Calculated properties

| compound | space group | system | method | result |
|---|---|---|---|---|
| SrGe3Si4 | R-3m | - | r2SCAN | D_calc 3.89 g/cc; E_compound − E_competing phases 31 meV per atom; E_coh 4.20 eV atom⁻¹; total density of states (TDOS) at EF 0.03 per eV per atom |
| Fe4CoAlSi4 | #160 | (10-17) slab | PBEsol | surface formation energy 2.27 J m⁻² |
| NaCoO2 (sodium cobalt oxide) | #186 | - | r2SCAN+U | magnetization M 0.00 Bohr magnetons per atom |
| Rb3Bi2SbF12 | #33 | - | r2SCAN | cell volume per atom 16.9 Å³ per atom |